According to r2SCAN meta-GGA, Ag5(PO4)Se [P4/nmm] has a hull distance of 0.0 meV per atom, an energy of cohesion of 3.85 eV/atom and a mass density of 6.88 g cm⁻³.

At the r2SCAN meta-GGA level, Nd3ReO7 [Cmcm] (remark: 4f levels left out) shows a hull distance of 40 meV per atom, a mass density of 7.86 g cm⁻³ and a total moment (4f moments not included) of 0.00 μB per formula unit.

According to r2SCAN meta-GGA, CaAg2GaF8 [P2/m] has a hull distance of 55 meV per atom, an energy of cohesion of 3.99 eV/atom and a mass density of 4.58 g cm⁻³.

At the r2SCAN meta-GGA level, breathing pyrochlore CuInCr4S8 shows a hull distance of 0.0 meV per atom, an energy of cohesion of 4.11 eV/atom and a mass density of 4.18 g cm⁻³.